Task: estimate the HSE06+rVV10 on r²SCAN+rVV10 geometries result for one Mn adatom on freestanding perfect h-BN monolayer with the in-plane lattice expanded by 2% biaxially (remark: the same calculation in r2SCAN+rVV10 missed its lab check).
Answer: binding energy (at its deepest site, against the free atom, positive if bound) 0.17 eV and energy relative to the free atom (at the transition state for passing through) 6.08 eV

Q: What does r²SCAN+rVV10 give for the etch step (*N)2(*NH)Si(OH) + H2O(g) → (*N)2Si(OH)2···*NH2 (H2O adding across the Si-N back bond (to *NH)) on non-crystalline Si$_3$N$_4$ with surface concentrations [NH$_2$] = 4.3 nm⁻² and [NH] = 4.3 nm⁻² (initial d(Si–O) = 1.64 Å and d(Si–N) = 1.71, 1.79, 1.86 Å at the reacting Si, cell area 1.16 nm²) (remark: one patch of a glass that a learned potential made; one site of one small amorphous model; other bonds change too; the surface is metastable, as it has a lower form)?
A: The change in the cell's outward dipole (at the transition state, from the surface before the step) is -0.05 e Å, the Hirshfeld charge of the reacting Si atom (at the transition state) is 0.54 e, the Hirshfeld charge of the reacting N atom (at the transition state) is -0.25 e, the Hirshfeld charge of the reacting O atom (at the transition state) is -0.27 e and the Hirshfeld charge of the reacting H atom (at the transition state) is 0.10 e.

Q: What does LAK on r²SCAN geometries give for a Ga atom (bonded to 5 O; to 4 O without the defect; 3.94 Å from the defect) at interstitial H (charge +1; as a hydroxyl; nearest metals Ga at 2.4 Å, Zn at 2.4 Å, Ga at 2.6 Å, Ga at 3.1 Å and Ga at 3.3 Å) in a-Ga-Zn-O (cation ratio Ga:Zn = 2:1) (remark: such values missed their lab check; a learned potential made the glass)?
A: The quadrupole coupling C_Q of ⁷¹Ga is -18.5 MHz.

Q: What does HSE06 hybrid DFT give for Ca on Al's site next to Ge on Al's site in α-Al2O3 (space group R-3c) (charge +2, spin 1, about C1 symmetry, nucleus: Al with 6 O at 1.80 to 2.15 Å, 5.86 Å from the atom with the most spin)?
A: The quadrupole coupling eQVzz/h of ²⁷Al is -7.07 MHz, the field-gradient asymmetry η is 0.86, the net spin on the atom (in its Voronoi cell) is -0.007 electrons, the net s spin on the atom (in its PAW sphere) is -0.003 electrons, the net p spin on the atom (in its PAW sphere) is -0.004 electrons and the net d spin on the atom (in its PAW sphere) is -0.001 electrons.